First-principles data

When a V_O–H pair near the orthorhombic Hf0.5Zr0.5O2(100)/amorphous SiO2 heterointerface (located 1.8 Å inside the orthorhombic Hf0.5Zr0.5O2 layer from interface 1) is calculated with HSE06 (remark: one site in one model; a metastable level; the passivant doesn't stay bonded at the defect; a nearby site is lower; a lower state of another sort isn't counted; includes a wider rearrangement of the stack; its depth differs with its charge; this method missed its lab check), the transition level above valence band of orthorhombic Hf0.5Zr0.5O2 (+3/+2) is 4.36 eV.